amorphous SiO2 with 4.1 OH per nm², reaction O-H* + SiPh(OMe)3 → O-SiPh(OMe)2* + MeOH (SiPh(OMe)3 = trimethoxy(phenyl)silane), 1.45 nm² cell by r²SCAN+rVV10 (remark: one patch of a glass that a learned potential made; the slab has a lower form) => H-O distance at the transition state (a bond that the reaction forms) 1.09 Å, Si-O distance at the transition state (a bond that the reaction forms) 2.07 Å, O-H distance at the transition state (a bond that the reaction breaks) 1.34 Å, Si-O distance at the transition state (a bond that the reaction breaks) 1.77 Å, lower bound on the transition state's imaginary frequency 511 cm-1, zero-point correction to the transition-state energy (relative to the separated reactants) 0.03 eV
amorphous Al2O3 with 7.2 OH per nm², carrying the product of MoCl5 → MoCl4* + Cl* (with one of the surface's O pulled off it and onto the Mo in the product's settled form, so that the unit has no bond to the surface), reaction MoOCl4* + H2 → MoHCl4(OH)*, A = 1.11 nm² per cell by r²SCAN+rVV10 (remark: one patch of a glass that a learned potential made; the precursor's own reaction is doubtful; the slab has a lower form) => H-O distance at the transition state (a bond that the reaction forms) 1.17 Å, Mo-H distance at the transition state (a bond that the reaction forms) 1.84 Å, H-H distance at the transition state (a bond that the reaction breaks) 1.14 Å, lower bound on the transition state's imaginary frequency 1406 cm-1